DFT results

[DFT (r2SCAN)] TiCu3 in Pmmn: lattice constant a = 4.276 Å, length of lattice vector b = 5.390 Å, cell length c = 4.390 Å, D_calc = 7.828 g/cm^3, avg. NN distance r_NN = 2.518 Å, average nearest-neighbor distance around Cu (CN = 12) = 2.615 Å
[DFT (r2SCAN)] tetragonal Au1 Cd1 Sc1 in #123: lattice constant a = 3.587 Å, cell length c = 9.152 Å, D_calc = 9.996 g/cm^3, avg. NN distance r_NN = 2.948 Å, average nearest-neighbor distance around Sc (CN = 10) = 2.983 Å
[DFT (PBEsol)] SbP5 in Cm: lattice constant a = 12.21 Å, length of lattice vector b = 3.573 Å, cell length c = 5.502 Å, D_calc = 4.058 g/cm^3, avg. NN distance r_NN = 2.316 Å, β (conventional cell) = 109.4 degrees
[DFT (PBEsol)] FeNiZn4Cd2 in P4/mmm: lattice constant a = 5.439 Å, cell length c = 3.854 Å, D_calc = 8.752 g/cm^3, avg. NN distance r_NN = 2.716 Å, average nearest-neighbor distance around Cd (CN = 12) = 2.721 Å